{"compound": "SiCl(CH₃)₂ adsorbate on Ir(111)", "method": "rev-vdW-DF2", "d_min(Si–Ir), adsorbate Si to surface Ir [Å]": 2.33, "d_min(Cl–Ir), adsorbate Cl to surface Ir [Å]": 2.48, "adsorbate C–Si bond length [Å]": 1.88, "adsorbate Si–Cl bond length [Å]": 2.25}